Computed values

Within transition-state theory on rev-vdW-DF2//r2SCAN+rVV10, bis(tert-butylimido)bis(dimethylamido)molybdenum adsorbed on a full inhibitor layer of trimethoxy(propyl)silane (bound by Si(nPr)(OMe)3 + H* → SiC5H13O2* + CH4O; 2.8 per nm²), less one molecule per cell, on a-SiO2 (4.1 OH/nm²) (1.45 nm² cell, gas at 10 Pa) (remark: not checked against measurements; one patch of a glass that a learned potential made; the slab has a lower form; with estimated vibrations) is found to have a log10 of the equilibrium fractional coverage by the intact molecule, ignoring reactions (250 °C) of -8.5.
Within transition-state theory on r2SCAN+rVV10, tricarbonyl(trimethylenemethane)ruthenium adsorbed on a full inhibitor layer of ethanethiol (bound by EtSH → C2H5S* + ½ H2; 6.3 per nm²) on clean Ru(0001) surface (1.57 nm² cell, gas at 10 Pa) (remark: not checked against measurements; with estimated vibrations) is found to have a log10 of the equilibrium fractional coverage by the intact molecule, ignoring reactions (250 °C) of -10.3.
HfCl4 adsorbed on a full inhibitor layer of ethanol (bound by EtOH → C2H5O* + ½ H2; 6.7 per nm²) on bare TiN(100) (1.78 nm² cell, gas at 10 Pa) was studied in transition-state theory on rev-vdW-DF2//r2SCAN+rVV10 (remark: not checked against measurements; with estimated vibrations), where its log10 of the equilibrium fractional coverage by the intact molecule, ignoring reactions (250 °C) equals -10.4.
Within transition-state theory on optB88-vdW//r2SCAN+rVV10, tetrakis(dimethylamido)hafnium adsorbed on a full inhibitor layer of butylamine (bound by BuNH2 → C4H11N*; 1.7 per nm²) on amorphous Si3N4, surface groups: 4.3 NH2/nm² + 4.3 NH/nm² (1.16 nm² cell, gas at 10 Pa) (remark: not checked against measurements; one patch of a glass that a learned potential made; the reference layer relaxed to a lower form; the slab has a lower form; with estimated vibrations) is found to have a log10 of the equilibrium fractional coverage by the intact molecule, ignoring reactions (250 °C) of -6.9.
Tetrakis(dimethylamido)hafnium adsorbed on a full inhibitor layer of butyl(dimethylamino)dimethylsilane (bound by SiMe2(nBu)(NMe2) → SiC8H20N* + ½ H2; 2.0 per nm²) on clean W(110) surface (1.48 nm² cell, gas at 10 Pa) was studied in transition-state theory on optB88-vdW//r2SCAN+rVV10 (remark: not checked against measurements; with estimated vibrations), where its log10 of the equilibrium fractional coverage by the intact molecule, ignoring reactions (250 °C) equals -4.5.
Within transition-state theory on r2SCAN+rVV10, H2O adsorbed on a full inhibitor layer of butanethiol (bound by BuSH + OH* → C4H9S* + H2O; 3.3 per nm²) on a-HfO2 (6.7 OH/nm²) (1.19 nm² cell, gas at 10 Pa) (remark: this method missed its lab check on layers' densities and losses; one patch of a glass that a learned potential made) is found to have a log10 of the equilibrium fractional coverage by the intact molecule, ignoring reactions (250 °C) of -5.7.
H2 adsorbed on a full inhibitor layer of (dimethylamino)trimethylsilane (bound by SiMe3(NMe2) + H* → SiC3H9* + C2H7N; 2.7 per nm²) on a-Al2O3 (7.2 OH/nm²) (1.11 nm² cell, gas at 10 Pa) was studied in transition-state theory on optB88-vdW//r2SCAN+rVV10 (remark: r2SCAN+rVV10 missed its lab check on layers' densities and losses; one patch of a glass that a learned potential made; the slab has a lower form), where its log10 of the equilibrium fractional coverage by the intact molecule, ignoring reactions (250 °C) equals -6.7.
Tricarbonyl(trimethylenemethane)ruthenium adsorbed on a full inhibitor layer of butanethiol (bound by BuSH → C4H9S* + ½ H2; 5.9 per nm²) on clean Mo(110) surface (1.54 nm² cell, gas at 10 Pa) was studied in transition-state theory on rev-vdW-DF2//r2SCAN+rVV10 (remark: not checked against measurements; with estimated vibrations), where its log10 of the equilibrium fractional coverage by the intact molecule, ignoring reactions (250 °C) equals -11.6.
Within transition-state theory on rev-vdW-DF2//r2SCAN+rVV10, RuO4 adsorbed on clean Cu(111) surface (0.88 nm² cell, gas at 10 Pa) (remark: this method missed its lab check on desorption) is found to have a log10 of the equilibrium fractional coverage by the intact molecule, ignoring reactions (250 °C) of 0.0.